| compound | system | functional | remark | transition level above valence band of Si0.25Ge0.75 (0/-1) [eV] |
|---|---|---|---|---|
| Ge dangling bond (backed by two Si and one Ge) with B in place of the Ge near the interface of SiO2 on relaxed Si0.25Ge0.75(001) | 1.4 Å into the Si0.25Ge0.75 from interface 1 | TASK | one site in one model; the same calculation in HSE06 missed its lab check | 0.61 |